Formula & Space group & System & Theory & Remark & Result \\
\hline
Hf(OMe)4 adsorbed on amorphous SiO2 with 2.1 OSiMe3 and 2.1 OH per nm² & - & associative (non-dissociative) adsorption at 0.69 nm⁻² & ωB97M-V//r²SCAN+rVV10 & not checked against measurements; one small patch, and a learned potential made the glass; counts from the monomer, though the vapour can be largely dimers; the surface is metastable, as it has a lower form; at best metastable, as a reacted form is lower in r2SCAN+rVV10 & adsorption energy (negative if bound) -1.30 eV \\
an extra Mo atom in amorphous La2O3 & - & charge +2, Fermi level at mid-gap, mean over cells' lowest sites & DD-PBE0 on r²SCAN geometries & not checked against measurements; a learned potential made the glass; charge or spin leaves the guest in some cells; the glass settled further in some cells; this method may prefer other sites & solution energy with a gas-phase Mo atom as reference -4.24 eV \\
amorphous indium gallium zinc oxide with an atomic ratio of In:Ga:Zn = 2:1:2 & - & O atom (neighbours Ga at 1.86 Å (which has 4 O), Zn at 1.95 Å (4 O), Zn at 2.07 Å (2 O), In at 2.43 Å (6 O); 3.3 Å from the defect) at an O vacancy holding one H (charge -1; as H on metal; the missing O was bonded to 2 In and 2 Zn; nearest metals In at 2.2 Å, In at 2.2 Å, Zn at 2.5 Å, Zn at 2.9 Å and Zn at 3.0 Å) & r2SCAN meta-GGA & such values missed their lab check; a learned potential made the glass; it may ionize in a larger cell; metals trap two of the electrons, and in HSE06 such forms are almost never as stable as charge +1; includes a lasting rearrangement of the glass; the sign means little, as η is near 1 & ¹⁷O NMR quadrupolar coupling parameter C_Q -1.84 MHz; EFG asymmetry parameter η 0.94 \\
MoO(NH$_2$)* → Mo(NH$_2$)* + O* on the Mo/N-terminated β-Mo$_2$N(001) surface & - & - & optB88-vdW//rev-vdW-DF2 & the same calculation in rev-vdW-DF2 missed its lab check & energy barrier for the surface reaction from the adsorbed initial state 1.76 eV \\
bare Si(100), with buckled dimers (p(2×2)) & - & one impact of a neutral 50 eV Ar atom, incident at 75° from the normal, on a line that passes 1.56 Å from Si at the top and 1.55 Å from Si 0.7 Å below the top, slab at 0 K, depths below the host's highest atom, negative above it & r²SCAN molecular dynamics & one trajectory, not a mean & projectile depth at 0.8 fs -3.05 Å; projectile depth at 5 fs -2.89 Å; projectile depth at 9.2 fs -2.72 Å; projectile depth at 13.4 fs -2.55 Å; projectile depth at 17.6 fs -2.38 Å; projectile depth at 21.7 fs -2.21 Å \\
amorphous HfO$_2$/amorphous In$_3$GaZn$_2$O$_8$ heterostructure & - & Zn atom (bonded to 4 O at 1.94 to 2.04 Å; 2.3 Å into the amorphous In3GaZn2O8 from the interface) in a stack & HSE06 ΔSCF & atoms' shifts narrowly missed their lab check; one small model of the interface & core-level shift (CLS) of Zn 2p from its mean binding energy at interior sites of the amorphous In$_3$GaZn$_2$O$_8$ 0.19 eV \\
Ta(NtBu)(NEt2)3 adsorbed on TiN(111), with a full layer of O in the places of the next N & - & associative (non-dissociative) adsorption at 0.68 nm⁻² & r²SCAN+rVV10 & not checked against measurements; an idealized termination; a bond of the surface opens & adsorption energy (negative if bound) -2.12 eV \\
hydroxyl-covered wurtzite-type ZnO(0001) with 5.6 bridged OH groups per nm² & - & band of the bend of OH bonded to three Zn (the lower in wavenumber of 2 such; one mode per cell), simulation cell of 1.1 nm² & rev-vdW-DF2 & such values missed their lab check in r2SCAN+rVV10; the slab has an unscreened polarization field & harmonic vibrational frequency 376 cm⁻¹ \\
wurtzite AlN with Mg on 2.08% of the cation sites and O on 2.08% of the anion sites & - & stress-free, one quasi-random Al47MgN47O cell, single domain & r²SCAN+rVV10 & - & clamped-ion e33 -0.42 C/m²; ion-relaxation contribution to e33 1.95 C/m²; clamped-ion elastic stiffness constant c33 467 GPa \\
Si(CH$_3$)$_3$(OH)(ads) → Si(CH$_3$)$_3$(ads) + OH(ads) on Mo(110) & - & - & harmonic transition-state theory on RPBE//rev-vdW-DF2 & - & 200 °C forward rate constant, log10(k/s⁻¹) 0.5; 300 °C forward rate constant, log10(k/s⁻¹) 2.3; 400 °C forward rate constant, log10(k/s⁻¹) 3.5; log10 of the reverse rate coefficient in s⁻¹ per surface site at 300 °C, for unit coverages of the reacting species 2.2; log10 γ at 300 °C, γ = reaction probability per gas-surface collision -13.6 \\
third transition state in the aqueous cleavage of the Ge-N bond of Ge(OH)3-NHGeH3 (a cluster model of germanium oxynitride) by OH⁻ & - & 3 further explicit waters, etchant at 1 mol/L, associative path; at this point: H transfer & B3LYP-D4/C-PCM & - & interatomic distance r(Ge-N) for the bond to the departing group 2.107 Å; magnitude of the imaginary wavenumber 863 cm⁻¹ \\
hexagonal niobium disilicide (NbSi$_2$) & P6$_2$22 & freestanding 0.66 nm thick membrane with (0001) surface orientation, made, 3 monolayers, 300 K, transport along [10$\bar{1}$0] & RPBE on rescaled r²SCAN geometries & not checked against measurements & conductance per unit width in the ballistic limit (Fermi energy shifted by -0.2 eV) 5.52 G₀/nm; conductance per unit width in the ballistic limit (Fermi energy shifted by -0.1 eV) 4.38 G₀/nm; conductance per unit width in the ballistic limit (Fermi energy shifted by +0.1 eV) 4.70 G₀/nm; conductance per unit width in the ballistic limit (Fermi energy shifted by +0.2 eV) 4.78 G₀/nm \\